Calculated properties

Compound, Case, Functional, Remark, Shift of the top interface's electron barrier from the stoichiometric interface's [eV]
shorted FeCAP made of (001)-oriented Pca21 Hf₀.₅Zr₀.₅O₂ and W(110) electrodes, "8 cation planes thick, ordered alloy, bcc W strained to fit the film, abrupt single-domain model, polarization counted from cubic fluorite, with 1 O added for each outermost cation at its top interface, polarized toward the top interface", RPBE on r2SCAN+rVV10 geometries, not checked against measurements, -0.43